Calculated properties

DFT (LDA) predicts that ordered Sn$_{0.5}$Ge$_{0.5}$Pb$_5$ (space group P3m1, trigonal) (remark: doubtful: it includes the strain energy of another functional's geometry) has an E$_{form}$ of 0.3 eV atom⁻¹. DFT-PBEsol gives BiSbTe$_3$ (space group C2/m, monoclinic) an E$_{form}$ of 0.0 eV atom⁻¹. r2SCAN+rVV10 gives TaMo$_2$S$_3$Se$_3$ (space group Cm, monoclinic) (remark: doubtful: it includes the strain energy of another functional's geometry) an E$_{form}$ of -1.0 eV atom⁻¹. In the lab, CuTlTe2 (phase not stated) shows a formation enthalpy of -72.6 kJ/mol, or -0.188 eV/atom (298 K, EMF). WC predicts that CuTlTe$_2$ (space group P-4m2, tetragonal) has an E$_{form}$ of 0.0 eV atom⁻¹. PET-OMAD-S (machine-learned potential) gives ordered Ga$_{0.5}$In$_{0.5}$P$_{0.75}$As$_{0.25}$ (space group Cc, monoclinic) an E$_{form}$ of -0.3 eV atom⁻¹. DFT-PBEsol predicts that ordered Mn$_8$Sn$_{0.5}$Ge$_{0.5}$ (space group C2/m, monoclinic) has an E$_{form}$ of 0.0 eV atom⁻¹. PET-OMat-S (machine-learned potential) predicts that SrCu$_2$Se$_4$ (space group I4$_1$/a, tetragonal) has an E$_{form}$ of -0.6 eV atom⁻¹. MACE-MPA-0 (machine-learned potential) gives PbTa$_7$O$_9$ (space group P4/mmm, tetragonal) an E$_{form}$ of -2.1 eV atom⁻¹. MACE-MPA-0+D3(BJ) (machine-learned potential) predicts that HfS$_5$ (space group Cmcm, orthorhombic) has an E$_{form}$ of -0.8 eV atom⁻¹. DFT-HSE06 predicts that ordered HgSe$_{0.5}$S$_{0.5}$ (space group P-4m2, tetragonal) (remark: doubtful: it includes the strain energy of another functional's geometry) has an E$_{form}$ of -0.3 eV atom⁻¹. DFT (LDA) gives BeMgO$_2$ (space group I-42d, tetragonal) an E$_{form}$ of -2.9 eV atom⁻¹. RPA@r2SCAN gives CaAsS$_3$ (space group R-3, rhombohedral) an E$_{form}$ of -1.1 eV atom⁻¹. WC predicts that BaCu$_2$O$_2$ (space group I4$_1$/amd, tetragonal) has an E$_{form}$ of -1.4 eV atom⁻¹. DFT-r2SCAN predicts that spinel Zr$_3$N$_4$ has an E$_{form}$ of -1.8 eV atom⁻¹. SevenNet-0 (machine-learned potential) predicts that Hf$_5$ZrMnZn$_5$ (space group Imm2, orthorhombic) has an E$_{form}$ of -0.2 eV atom⁻¹. MACE-MPA-0 (machine-learned potential) predicts that Cs$_2$CdPbO$_4$ (space group P1, triclinic) has an E$_{form}$ of -1.2 eV atom⁻¹. HSE06+D3(BJ) gives C7H4Br2S (space group P21/m) an E$_{form}$ of 0.1 eV atom⁻¹. PET-OMat-S (machine-learned potential) gives Sc$_4$PtAu$_2$Ga (space group R-3m, rhombohedral) an E$_{form}$ of -0.9 eV atom⁻¹. optB88-vdW predicts that ordered Sc$_2$Si$_{0.5}$Ge$_{0.5}$Te (space group P2/m, monoclinic) (remark: doubtful: it includes the strain energy of another functional's geometry) has an E$_{form}$ of -1.0 eV atom⁻¹. r2SCAN+SOC predicts that Sc$_3$Cu$_2$Hg (space group P4/mmm, tetragonal) has an E$_{form}$ of -0.4 eV atom⁻¹. DFT-PBEsol gives Li$_5$PS$_4$Cl$_2$ (space group Amm2, orthorhombic) an E$_{form}$ of -1.3 eV atom⁻¹. LAK predicts that BaAl$_2$ZrO$_6$ (space group R32, rhombohedral) has an E$_{form}$ of -3.2 eV atom⁻¹. DFT (LDA) predicts that Y$_6$GeTe$_3$Se$_2$ (space group C2/m, monoclinic) (remark: doubtful: it includes the strain energy of another functional's geometry) has an E$_{form}$ of -1.6 eV atom⁻¹. DFT-PBEsol predicts that PbCuPt$_2$O$_6$ (space group Cmmm, orthorhombic) has an E$_{form}$ of -0.7 eV atom⁻¹. TPSS predicts that ordered Sr$_{0.5}$Ca$_{1.5}$IrAgN (space group Fmmm, orthorhombic) (remark: doubtful: it includes the strain energy of another functional's geometry) has an E$_{form}$ of -0.5 eV atom⁻¹. DFT-PBEsol gives LuInSe$_2$ (space group R3m, rhombohedral) an E$_{form}$ of -1.2 eV atom⁻¹. MACE-MPA-0 (machine-learned potential) gives TaCu (space group Cmcm, orthorhombic) (remark: doubtful: it relaxed to a cell whose proportions differ from the given one's by over 8%) an E$_{form}$ of 0.1 eV atom⁻¹. MACE-MPA-0 (machine-learned potential) gives ordered Mg$_{0.25}$Cd$_{0.75}$Se$_{0.25}$Te$_{0.75}$ (space group Amm2, orthorhombic) an E$_{form}$ of -0.6 eV atom⁻¹. DFT-HSE06 predicts that Sc$_2$TiN$_3$ (space group Cmmm, orthorhombic) (remark: doubtful: it includes the strain energy of another functional's geometry) has an E$_{form}$ of -2.0 eV atom⁻¹. PET-OMAD-S (machine-learned potential) predicts that Ti$_3$Pb (space group I4/mmm, tetragonal) has an E$_{form}$ of -0.1 eV atom⁻¹. SCAN predicts that LaIrPdSb2 (space group P4/nmm) (remark: doubtful: it includes the strain energy of another functional's geometry) has an E$_{form}$ of -1.0 eV atom⁻¹. DFT-r2SCAN predicts that Sr$_2$YO$_3$ (space group P-3m1, trigonal) (P-3m1 configuration, 17% heteroatomic pairs) has an E$_{form}$ of -3.0 eV atom⁻¹.